Relaxed structures from a DFT study of Sc on Hf's site next to W on Hf's site in HfZrO4 (Pc)

They can include metastable forms and reference structures, such as a clean host or a free molecule. Learned potentials proposed many of the starting structures, and made any amorphous part.

A periodic cell (Hf22O96ScWZr24, charge +1), relaxed in HSE06:
144
Lattice="-5.2703 -10.0914 5.0721 -5.2277 5.0457 -10.1443 5.2845 -5.0457 -10.1443" pbc="T T T"
Zr -0.091 -1.135 -17.8
O -1.327 0.08 -16.474
O -1.327 -4.818 -16.424
O -0.566 -2.425 -15.872
Hf -2.416 -6.224 -15.216
W 0.229 -3.88 -15.21
Sc -2.486 -1.165 -15.136
O -1.014 -4.813 -14.027
O -3.729 -5.188 -13.938
O -3.828 -0.172 -13.919
O -1.172 0.192 -13.921
O 0.683 -2.924 -13.559
O -4.499 -7.902 -13.417
O -1.879 -7.178 -13.405
O -4.532 -2.857 -13.392
O -1.887 -2.171 -13.347
Zr -2.738 -8.888 -12.667
Zr -5.385 -6.234 -12.666
Zr -0.092 -6.245 -12.655
Zr 2.538 -3.872 -12.676
Zr -0.159 -1.17 -12.669
Zr -2.757 1.173 -12.671
Zr -2.766 -3.811 -12.631
O -3.991 -10.337 -11.394
O -1.373 -9.906 -11.399
O -4.024 -5.238 -11.39
O 1.259 -5.224 -11.412
O -1.381 -4.873 -11.438
O 3.874 -4.862 -11.401
O -4.01 -0.187 -11.36
O -1.377 0.177 -11.391
O -3.324 -7.925 -10.869
O -5.963 -7.272 -10.88
O -0.691 -7.241 -10.879
O 1.908 -2.826 -10.94
O -5.962 -2.194 -10.855
O -0.701 -2.198 -10.863
O -3.333 -2.858 -10.842
O -3.319 2.189 -10.849
Hf -2.418 -11.255 -10.124
Hf -5.076 -8.954 -10.137
Hf 0.204 -8.917 -10.132
Hf -2.432 -6.228 -10.146
Hf 2.832 -6.225 -10.134
Hf -5.071 -3.88 -10.135
Hf 0.212 -3.865 -10.133
Hf -2.426 -1.173 -10.12
Hf -5.05 1.181 -10.107
O -3.824 -10.297 -8.866
O -1.19 -9.926 -8.883
O -3.806 -5.233 -8.873
O 1.469 -5.22 -8.877
O -6.434 -4.87 -8.866
O -1.176 -4.872 -8.89
O 4.089 -4.854 -8.887
O -6.43 0.174 -8.852
O -1.178 0.188 -8.861
O -3.791 -0.188 -8.807
O 0.741 -2.862 -8.351
O -1.92 -12.272 -8.332
O -4.539 -7.922 -8.345
O 0.728 -7.901 -8.344
O -7.165 -7.221 -8.321
O -1.906 -7.233 -8.345
O 3.382 -7.219 -8.319
O -4.543 -2.871 -8.339
O -7.169 -2.168 -8.319
O -1.896 -2.187 -8.336
O -4.513 2.189 -8.307
Zr -0.134 -11.266 -7.593
Zr -2.776 -8.907 -7.596
Zr 2.475 -8.874 -7.575
Zr -5.39 -6.242 -7.596
Zr -0.136 -6.218 -7.591
Zr -8.02 -3.87 -7.6
Zr -2.769 -3.87 -7.612
Zr 2.507 -3.889 -7.559
Zr -5.417 -1.207 -7.604
Zr -0.132 -1.196 -7.597
Zr -2.746 1.2 -7.594
O -4.032 -10.269 -6.326
O 1.249 -10.288 -6.323
O -1.391 -9.904 -6.33
O -9.273 -5.22 -6.321
O -4.028 -5.215 -6.328
O 1.195 -5.193 -6.345
O -6.652 -4.858 -6.326
O -1.418 -4.859 -6.328
O -4.152 -0.072 -6.254
O -1.442 0.15 -6.321
O -0.714 -12.283 -5.803
O -3.343 -7.893 -5.802
O 1.932 -7.9 -5.807
O -5.964 -7.23 -5.777
O -0.707 -7.229 -5.786
O 1.929 -2.864 -5.782
O -8.588 -2.847 -5.792
O -3.363 -2.804 -5.83
O -5.975 -2.187 -5.802
O -0.697 -2.2 -5.785
O -3.363 2.097 -5.669
Hf 0.19 -13.942 -5.072
Hf -2.442 -11.263 -5.064
Hf -5.065 -8.916 -5.06
Hf 0.215 -8.897 -5.058
Hf -7.696 -6.219 -5.07
Hf -2.445 -6.223 -5.064
Hf -5.073 -3.872 -5.076
Hf 0.189 -3.89 -5.058
Hf -2.402 -1.214 -5.032
O -3.811 -10.263 -3.797
O -1.171 -9.922 -3.8
O -9.082 -5.218 -3.795
O -3.832 -5.221 -3.803
O -6.454 -4.852 -3.799
O -1.213 -4.857 -3.793
O -3.803 -0.151 -3.833
O -1.17 0.17 -3.789
O -1.917 -12.29 -3.275
O -4.552 -7.909 -3.257
O -1.927 -7.219 -3.256
O -4.532 -2.857 -3.281
O 0.712 -2.86 -3.254
O -7.189 -7.213 -3.247
O -1.915 -2.176 -3.247
Zr -2.778 -8.903 -2.518
Zr -5.407 -6.223 -2.53
Zr -0.159 -6.215 -2.515
Zr -2.779 -3.879 -2.522
Zr -0.129 -1.189 -2.512
O -4.038 -5.231 -1.254
O -4.055 -10.273 -1.25
O -1.421 -9.922 -1.25
O -1.41 -4.853 -1.24
O -3.361 -7.895 -0.711
O -6.023 -7.266 -0.742
O -3.352 -2.849 -0.727
O -0.708 -2.184 -0.695
Hf -2.459 -11.279 0.017
Hf -5.083 -8.916 0.013
Hf -2.459 -6.214 0.016
O -3.828 -10.27 1.277
O -3.84 -5.214 1.278
O -4.566 -7.909 1.81

A periodic cell (Hf22O96ScWZr24, net moment 1 μB), relaxed in HSE06:
144
Lattice="-5.2703 -10.0914 5.0721 -5.2277 5.0457 -10.1443 5.2845 -5.0457 -10.1443" pbc="T T T"
Zr -0.118 -1.211 -17.721
O -1.489 -5.019 -16.478
O -1.37 0.193 -16.472
O -0.713 -2.212 -15.982
W -2.383 -6.221 -15.211
Sc 0.253 -3.829 -15.167
Hf -2.397 -1.19 -15.219
O -3.75 -5.299 -13.974
O -1.214 -4.873 -13.988
O -1.161 0.177 -13.953
O -3.796 -0.188 -13.95
O -1.943 -7.169 -13.538
O -4.532 -7.933 -13.389
O -4.517 -2.902 -13.412
O 0.752 -2.858 -13.355
O -1.893 -2.172 -13.405
Zr -2.761 -8.913 -12.673
Zr -5.379 -6.243 -12.663
Zr -0.108 -6.183 -12.712
Zr -2.739 -3.871 -12.698
Zr 2.497 -3.858 -12.672
Zr -0.118 -1.185 -12.67
Zr -2.754 1.178 -12.683
O -4.01 -10.255 -11.412
O -1.393 -9.912 -11.402
O -4.005 -5.22 -11.419
O 1.239 -5.231 -11.399
O -1.371 -4.857 -11.422
O 3.873 -4.861 -11.398
O -4.008 -0.179 -11.409
O -1.381 0.195 -11.401
O -3.328 -7.882 -10.891
O -0.718 -7.253 -10.934
O -5.95 -7.231 -10.858
O -3.316 -2.855 -10.867
O -5.944 -2.187 -10.874
O -0.688 -2.179 -10.854
O -3.33 2.211 -10.89
O 1.948 -2.865 -10.837
Hf -2.42 -6.214 -10.152
Hf -2.428 -11.275 -10.139
Hf -5.056 -8.916 -10.141
Hf 0.189 -8.91 -10.149
Hf 2.828 -6.219 -10.142
Hf -5.05 -3.865 -10.144
Hf 0.204 -3.862 -10.137
Hf -2.425 -1.171 -10.14
Hf -5.053 1.177 -10.146
O -3.8 -10.265 -8.88
O -1.168 -9.912 -8.872
O -3.803 -5.222 -8.883
O 1.449 -5.227 -8.874
O -6.434 -4.866 -8.871
O -1.176 -4.87 -8.883
O 4.082 -4.874 -8.874
O -3.811 -0.178 -8.883
O -6.423 0.192 -8.851
O -1.173 0.175 -8.872
O -1.899 -7.23 -8.361
O 3.341 -7.23 -8.351
O -7.149 -2.191 -8.356
O -4.526 2.191 -8.369
O -1.892 -12.27 -8.336
O -4.528 -7.91 -8.341
O 0.716 -7.917 -8.339
O -7.16 -7.224 -8.335
O -4.546 -2.872 -8.323
O 0.715 -2.87 -8.327
O -1.915 -2.178 -8.335
Zr -0.131 -11.282 -7.599
Zr -2.758 -8.91 -7.604
Zr 2.482 -8.904 -7.598
Zr -5.391 -6.233 -7.601
Zr -0.137 -6.228 -7.6
Zr -8.003 -3.859 -7.615
Zr -2.771 -3.86 -7.6
Zr 2.485 -3.866 -7.598
Zr -5.378 -1.171 -7.588
Zr -0.145 -1.183 -7.595
Zr -2.788 1.187 -7.579
O -4.014 -10.277 -6.328
O 1.255 -10.318 -6.289
O -1.381 -9.908 -6.33
O -9.278 -5.166 -6.325
O -4.024 -5.232 -6.33
O 1.23 -5.232 -6.33
O -1.402 -4.868 -6.332
O -6.651 -4.849 -6.323
O -4.027 -0.188 -6.337
O -1.394 0.19 -6.325
O -0.708 -12.287 -5.791
O -3.333 -7.902 -5.8
O 1.907 -7.911 -5.802
O -5.957 -7.228 -5.79
O -0.71 -7.246 -5.798
O 1.916 -2.854 -5.793
O -3.366 -2.846 -5.796
O -8.57 -2.737 -5.785
O -0.726 -2.195 -5.798
O -3.327 2.221 -5.823
O -6.018 -2.172 -5.742
Hf -2.437 -11.267 -5.062
Hf -5.069 -8.918 -5.064
Hf 0.191 -8.928 -5.072
Hf -7.696 -6.223 -5.061
Hf -2.441 -6.225 -5.066
Hf -5.069 -3.881 -5.058
Hf 0.182 -3.868 -5.067
Hf -2.463 -1.157 -5.071
Hf 0.169 -13.958 -5.047
O -3.811 -10.267 -3.8
O -1.172 -9.925 -3.798
O -9.061 -5.212 -3.804
O -3.823 -5.216 -3.804
O -6.452 -4.851 -3.791
O -1.192 -4.871 -3.801
O -3.816 -0.187 -3.783
O -1.189 0.179 -3.801
O -1.921 -12.273 -3.257
O -4.541 -7.909 -3.266
O -7.169 -7.224 -3.272
O -1.913 -7.229 -3.268
O -4.574 -2.861 -3.262
O 0.705 -2.862 -3.272
O -1.926 -2.178 -3.263
Zr -2.776 -8.909 -2.523
Zr -5.412 -6.234 -2.524
Zr -0.146 -6.236 -2.535
Zr -2.783 -3.853 -2.522
Zr -0.153 -1.177 -2.524
O -4.04 -10.274 -1.254
O -1.408 -9.908 -1.253
O -4.044 -5.224 -1.253
O -1.41 -4.863 -1.254
O -3.345 -7.898 -0.722
O -5.963 -7.232 -0.718
O -3.355 -2.854 -0.72
O -0.723 -2.187 -0.733
Hf -2.458 -11.268 0.007
Hf -5.084 -8.917 0.008
Hf -2.452 -6.221 0.012
O -3.827 -10.269 1.275
O -3.83 -5.224 1.281
O -4.551 -7.914 1.812

A periodic cell (Hf22O96ScWZr24, charge -1, net moment 2 μB), relaxed in HSE06:
144
Lattice="-5.2703 -10.0914 5.0721 -5.2277 5.0457 -10.1443 5.2845 -5.0457 -10.1443" pbc="T T T"
Zr -0.117 -1.204 -17.718
O -1.402 -4.922 -16.474
O -1.37 0.206 -16.469
O -0.699 -2.179 -15.958
W -2.375 -6.192 -15.182
Sc 0.226 -3.853 -15.193
Hf -2.394 -1.187 -15.216
O -3.807 -5.268 -13.964
O -1.22 -4.864 -13.958
O -3.794 -0.179 -13.951
O -1.16 0.181 -13.949
O -1.893 -7.227 -13.501
O -4.534 -7.93 -13.375
O -4.521 -2.885 -13.414
O 0.742 -2.865 -13.355
O -1.902 -2.167 -13.396
Zr -2.751 -8.906 -12.676
Zr -5.381 -6.229 -12.671
Zr -0.122 -6.196 -12.709
Zr -2.751 -3.877 -12.699
Zr 2.486 -3.862 -12.679
Zr -0.121 -1.195 -12.674
Zr -2.752 1.177 -12.68
O -4.011 -10.259 -11.402
O -1.389 -9.913 -11.403
O -4.006 -5.222 -11.409
O 1.239 -5.233 -11.399
O -1.376 -4.855 -11.41
O 3.873 -4.858 -11.401
O -4.009 -0.184 -11.411
O -1.384 0.189 -11.4
O -3.319 -7.889 -10.873
O -5.946 -7.224 -10.853
O -0.707 -7.244 -10.907
O -3.315 -2.856 -10.864
O -5.943 -2.188 -10.881
O -3.324 2.196 -10.88
O 1.945 -2.865 -10.839
O -0.685 -2.18 -10.848
Hf -2.434 -11.28 -10.141
Hf -5.055 -8.912 -10.142
Hf 0.198 -8.909 -10.142
Hf -2.42 -6.214 -10.145
Hf 2.835 -6.218 -10.137
Hf -5.051 -3.861 -10.134
Hf 0.203 -3.868 -10.139
Hf -2.429 -1.174 -10.138
Hf -5.053 1.174 -10.145
O -3.802 -10.267 -8.877
O -1.171 -9.909 -8.872
O -3.798 -5.223 -8.877
O 1.452 -5.225 -8.874
O -6.423 -4.87 -8.869
O -1.172 -4.87 -8.878
O 4.081 -4.872 -8.868
O -3.809 -0.173 -8.887
O -6.43 0.186 -8.872
O -1.174 0.174 -8.873
O -7.154 -2.192 -8.375
O -4.532 2.188 -8.361
O -1.903 -12.268 -8.332
O -4.53 -7.912 -8.336
O 0.717 -7.915 -8.338
O -7.161 -7.226 -8.334
O -1.903 -7.227 -8.348
O 3.343 -7.231 -8.341
O -4.535 -2.866 -8.329
O 0.716 -2.871 -8.326
O -1.911 -2.176 -8.331
Zr -0.129 -11.273 -7.597
Zr -2.762 -8.911 -7.605
Zr 2.502 -8.926 -7.584
Zr -5.395 -6.23 -7.599
Zr -0.132 -6.233 -7.597
Zr -2.772 -3.857 -7.596
Zr 2.491 -3.864 -7.601
Zr -8.014 -3.828 -7.567
Zr -5.4 -1.168 -7.574
Zr -0.141 -1.181 -7.596
Zr -2.788 1.181 -7.579
O -4.017 -10.278 -6.329
O 1.25 -10.292 -6.323
O -1.387 -9.904 -6.33
O -9.284 -5.209 -6.317
O -4.028 -5.23 -6.329
O 1.233 -5.225 -6.332
O -6.656 -4.874 -6.323
O -1.399 -4.864 -6.332
O -3.998 -0.208 -6.342
O -1.382 0.194 -6.327
O -0.71 -12.274 -5.784
O -3.334 -7.902 -5.796
O 1.909 -7.902 -5.795
O -5.96 -7.24 -5.792
O -0.709 -7.24 -5.794
O -3.343 -2.861 -5.784
O -8.596 -2.818 -5.768
O 1.921 -2.847 -5.79
O -5.998 -2.209 -5.809
O -0.717 -2.189 -5.796
O -3.329 2.212 -5.822
Hf 0.194 -13.946 -5.052
Hf -2.439 -11.267 -5.066
Hf -5.072 -8.922 -5.067
Hf 0.195 -8.931 -5.075
Hf -7.7 -6.227 -5.058
Hf -2.442 -6.22 -5.068
Hf -5.08 -3.867 -5.063
Hf 0.187 -3.864 -5.069
Hf -2.462 -1.155 -5.074
O -3.819 -10.273 -3.799
O -1.196 -9.908 -3.801
O -9.06 -5.217 -3.796
O -3.818 -5.224 -3.802
O -6.442 -4.871 -3.797
O -1.19 -4.866 -3.807
O -3.826 -0.195 -3.788
O -1.195 0.182 -3.805
O -1.923 -12.265 -3.257
O -4.545 -7.915 -3.268
O -7.169 -7.23 -3.265
O -1.92 -7.221 -3.266
O -4.559 -2.865 -3.264
O 0.707 -2.86 -3.269
O -1.922 -2.175 -3.262
Zr -2.778 -8.908 -2.529
Zr -5.409 -6.234 -2.525
Zr -0.147 -6.231 -2.539
Zr -2.784 -3.852 -2.53
Zr -0.154 -1.172 -2.525
O -4.034 -10.274 -1.251
O -1.409 -9.902 -1.253
O -4.042 -5.222 -1.258
O -1.407 -4.86 -1.264
O -3.35 -7.894 -0.732
O -5.964 -7.23 -0.713
O -3.349 -2.853 -0.72
O -0.721 -2.189 -0.729
Hf -2.454 -11.257 0.016
Hf -5.078 -8.915 0.011
Hf -2.451 -6.218 0.001
O -3.825 -10.256 1.284
O -3.828 -5.225 1.27
O -4.561 -7.908 1.813

A periodic cell (Hf22O96ScWZr24, charge +1), relaxed in DD-r2SCAN (20.5% exact exchange):
144
Lattice="-5.2573 -10.0683 5.0593 -5.2122 5.0342 -10.1186 5.2723 -5.0342 -10.1186" pbc="T T T"
Zr -0.088 -1.134 -17.757
O -1.305 -4.797 -16.381
O -1.312 0.088 -16.435
O -0.563 -2.407 -15.82
Hf -2.407 -6.209 -15.18
W 0.227 -3.873 -15.177
Sc -2.472 -1.162 -15.105
O -1.024 -4.792 -13.992
O -3.729 -5.188 -13.909
O -3.822 -0.179 -13.89
O -1.171 0.197 -13.893
O 0.676 -2.926 -13.516
O -4.493 -7.897 -13.375
O -1.88 -7.151 -13.364
O -4.524 -2.864 -13.351
O -1.887 -2.156 -13.304
Zr -2.729 -8.871 -12.639
Zr -5.367 -6.218 -12.639
Zr -0.091 -6.229 -12.627
Zr 2.531 -3.863 -12.649
Zr -2.753 -3.808 -12.606
Zr -0.152 -1.168 -12.641
Zr -2.746 1.167 -12.643
O -3.97 -10.317 -11.369
O -1.359 -9.881 -11.373
O -4.001 -5.231 -11.365
O 1.266 -5.216 -11.386
O -1.366 -4.857 -11.409
O 3.873 -4.846 -11.376
O -1.363 0.181 -11.364
O -3.989 -0.191 -11.335
O 1.908 -2.823 -10.904
O -3.309 -7.912 -10.831
O -5.941 -7.25 -10.843
O -0.684 -7.22 -10.842
O -3.317 -2.857 -10.807
O -5.94 -2.185 -10.816
O -0.692 -2.188 -10.825
O -3.305 2.179 -10.811
Hf -2.41 -11.227 -10.102
Hf -5.06 -8.935 -10.115
Hf 0.205 -8.899 -10.11
Hf -2.424 -6.213 -10.123
Hf 2.826 -6.207 -10.113
Hf -5.055 -3.874 -10.114
Hf 0.212 -3.86 -10.111
Hf -2.418 -1.17 -10.1
Hf -5.036 1.175 -10.086
O -3.818 -10.279 -8.851
O -1.192 -9.896 -8.866
O -3.802 -5.229 -8.857
O 1.458 -5.217 -8.861
O -6.424 -4.851 -8.851
O -1.178 -4.853 -8.872
O 4.071 -4.838 -8.87
O -3.787 -0.195 -8.792
O -6.418 0.181 -8.833
O -1.181 0.195 -8.844
O -1.921 -12.232 -8.303
O -4.533 -7.914 -8.316
O 0.72 -7.896 -8.315
O -7.153 -7.194 -8.293
O -1.907 -7.205 -8.316
O 3.366 -7.193 -8.293
O -4.537 -2.876 -8.313
O 0.733 -2.868 -8.323
O -7.156 -2.151 -8.288
O -1.897 -2.171 -8.308
O -4.508 2.171 -8.278
Zr -0.131 -11.24 -7.577
Zr -2.765 -8.888 -7.581
Zr 2.472 -8.856 -7.561
Zr -5.374 -6.225 -7.581
Zr -0.132 -6.203 -7.574
Zr -7.997 -3.863 -7.586
Zr -2.758 -3.863 -7.597
Zr -5.397 -1.204 -7.588
Zr -0.129 -1.193 -7.582
Zr -2.736 1.196 -7.58
Zr 2.503 -3.882 -7.544
O 1.258 -10.271 -6.311
O -4.011 -10.249 -6.313
O -1.376 -9.877 -6.317
O -9.24 -5.212 -6.309
O -4.007 -5.207 -6.314
O 1.203 -5.186 -6.33
O -6.625 -4.843 -6.313
O -1.404 -4.844 -6.314
O -1.429 0.154 -6.308
O -4.13 -0.075 -6.242
O -0.707 -12.25 -5.778
O -3.329 -7.879 -5.777
O 1.931 -7.89 -5.784
O -5.943 -7.209 -5.753
O -0.7 -7.209 -5.761
O 1.927 -2.861 -5.758
O -8.56 -2.846 -5.766
O -3.352 -2.801 -5.809
O -5.954 -2.176 -5.777
O -0.692 -2.191 -5.76
O -3.356 2.09 -5.643
Hf 0.189 -13.914 -5.063
Hf -2.435 -11.235 -5.056
Hf -5.052 -8.898 -5.051
Hf -7.675 -6.203 -5.061
Hf -2.437 -6.207 -5.054
Hf -5.059 -3.865 -5.067
Hf 0.214 -8.88 -5.05
Hf 0.19 -3.884 -5.048
Hf -2.399 -1.207 -5.025
O -3.809 -10.248 -3.794
O -1.177 -9.89 -3.796
O -9.064 -5.214 -3.794
O -3.828 -5.216 -3.8
O -6.443 -4.834 -3.796
O -1.216 -4.838 -3.789
O -3.807 -0.157 -3.831
O -1.177 0.179 -3.787
O -1.919 -12.251 -3.26
O -4.529 -2.862 -3.266
O -4.547 -7.902 -3.242
O -7.178 -7.185 -3.232
O -1.929 -7.191 -3.24
O 0.701 -2.865 -3.238
O -1.921 -2.158 -3.233
Zr -2.769 -8.885 -2.517
Zr -5.391 -6.208 -2.528
Zr -0.155 -6.201 -2.513
Zr -2.77 -3.871 -2.519
Zr -0.129 -1.185 -2.511
O -1.408 -9.896 -1.25
O -4.02 -5.224 -1.254
O -4.035 -10.253 -1.25
O -1.398 -4.838 -1.238
O -3.349 -7.881 -0.699
O -6.006 -7.247 -0.732
O -3.34 -2.847 -0.716
O -0.703 -2.175 -0.685
Hf -2.452 -11.25 0.012
Hf -5.071 -8.899 0.008
Hf -2.452 -6.199 0.013
O -3.828 -10.254 1.266
O -3.837 -5.21 1.267
O -4.562 -7.903 1.812

A periodic cell (Hf22O96ScWZr24, net moment 1 μB), relaxed in DD-r2SCAN (20.5% exact exchange):
144
Lattice="-5.2573 -10.0683 5.0593 -5.2122 5.0342 -10.1186 5.2723 -5.0342 -10.1186" pbc="T T T"
Zr -0.112 -1.205 -17.677
O -1.47 -4.999 -16.43
O -1.354 0.197 -16.429
O -0.706 -2.202 -15.93
W -2.374 -6.203 -15.17
Hf -2.388 -1.184 -15.181
Sc 0.249 -3.828 -15.132
O -1.216 -4.857 -13.951
O -3.746 -5.291 -13.939
O -3.791 -0.195 -13.917
O -1.164 0.184 -13.92
O -1.942 -7.144 -13.491
O -4.512 -2.906 -13.365
O -1.894 -2.156 -13.36
O -4.524 -7.924 -13.346
O 0.741 -2.866 -13.308
Zr -0.105 -6.17 -12.678
Zr -2.729 -3.861 -12.663
Zr -2.743 1.174 -12.651
Zr -2.749 -8.894 -12.64
Zr -5.361 -6.226 -12.63
Zr 2.493 -3.851 -12.641
Zr -0.115 -1.182 -12.638
O -3.989 -10.236 -11.381
O -1.379 -9.886 -11.372
O -3.984 -5.212 -11.387
O 1.246 -5.224 -11.37
O -1.358 -4.842 -11.39
O 3.873 -4.845 -11.369
O -3.987 -0.182 -11.378
O -1.367 0.198 -11.371
O -0.711 -7.233 -10.891
O -3.314 -7.868 -10.849
O -5.929 -7.21 -10.817
O -3.302 -2.852 -10.824
O 1.948 -2.863 -10.796
O -5.922 -2.178 -10.831
O -0.681 -2.17 -10.812
O -3.316 2.202 -10.849
Hf -2.422 -11.248 -10.113
Hf -5.041 -8.898 -10.115
Hf 0.191 -8.893 -10.121
Hf -2.413 -6.197 -10.124
Hf 2.822 -6.202 -10.116
Hf -5.036 -3.859 -10.117
Hf 0.205 -3.856 -10.112
Hf -2.417 -1.166 -10.113
Hf -5.038 1.173 -10.12
O -3.797 -10.25 -8.859
O -1.171 -9.882 -8.851
O -3.799 -5.218 -8.861
O 1.439 -5.223 -8.854
O -1.179 -4.851 -8.862
O 4.066 -4.854 -8.854
O -6.423 -4.847 -8.851
O -3.807 -0.185 -8.863
O -1.177 0.183 -8.852
O -6.412 0.199 -8.831
O -1.895 -12.231 -8.303
O -4.522 -7.904 -8.308
O 0.708 -7.91 -8.305
O -7.147 -7.196 -8.303
O -1.9 -7.203 -8.327
O 3.326 -7.201 -8.319
O -4.54 -2.877 -8.29
O 0.707 -2.875 -8.295
O -7.136 -2.174 -8.323
O -1.917 -2.162 -8.302
O -4.52 2.175 -8.337
Zr -0.128 -11.255 -7.579
Zr -2.748 -8.892 -7.584
Zr 2.48 -8.884 -7.576
Zr -5.374 -6.218 -7.582
Zr -0.134 -6.212 -7.58
Zr -7.98 -3.852 -7.595
Zr -2.76 -3.853 -7.58
Zr 2.482 -3.859 -7.58
Zr -5.361 -1.168 -7.57
Zr -0.142 -1.179 -7.576
Zr -2.777 1.182 -7.56
O -3.994 -10.257 -6.311
O 1.264 -10.299 -6.271
O -1.367 -9.882 -6.312
O -9.244 -5.16 -6.306
O -4.003 -5.224 -6.312
O 1.237 -5.224 -6.313
O -1.388 -4.853 -6.314
O -6.624 -4.834 -6.306
O -4.005 -0.194 -6.321
O -1.38 0.193 -6.308
O -0.702 -12.254 -5.762
O -3.319 -7.888 -5.771
O 1.907 -7.898 -5.772
O -5.937 -7.207 -5.761
O -0.703 -7.226 -5.768
O 1.916 -2.852 -5.764
O -3.352 -2.845 -5.767
O -8.546 -2.737 -5.757
O -0.719 -2.187 -5.77
O -3.314 2.209 -5.795
O -5.998 -2.164 -5.713
Hf -5.055 -8.9 -5.051
Hf 0.191 -8.909 -5.058
Hf -2.434 -6.209 -5.052
Hf 0.182 -3.862 -5.054
Hf -2.455 -1.152 -5.058
Hf 0.171 -13.927 -5.035
Hf -2.43 -11.239 -5.049
Hf -7.676 -6.206 -5.048
Hf -5.055 -3.874 -5.045
O -3.809 -10.252 -3.792
O -1.177 -9.894 -3.79
O -9.044 -5.207 -3.795
O -3.821 -5.213 -3.796
O -1.196 -4.852 -3.793
O -6.441 -4.834 -3.785
O -3.813 -0.195 -3.777
O -1.193 0.186 -3.794
O -7.158 -7.197 -3.252
O 0.696 -2.867 -3.253
O -1.924 -12.233 -3.237
O -4.536 -7.903 -3.246
O -1.916 -7.201 -3.247
O -4.568 -2.867 -3.242
O -1.927 -2.162 -3.243
Zr -2.768 -8.891 -2.517
Zr -5.396 -6.218 -2.517
Zr -0.144 -6.22 -2.527
Zr -2.774 -3.846 -2.516
Zr -0.151 -1.173 -2.518
O -4.02 -10.255 -1.249
O -1.396 -9.881 -1.248
O -4.025 -5.217 -1.248
O -1.398 -4.848 -1.249
O -3.332 -7.885 -0.706
O -5.944 -7.211 -0.702
O -3.343 -2.851 -0.704
O -0.717 -2.178 -0.717
Hf -2.451 -11.24 0.008
Hf -5.071 -8.899 0.008
Hf -2.446 -6.205 0.013
O -3.825 -10.253 1.27
O -3.827 -5.219 1.277
O -4.547 -7.907 1.819
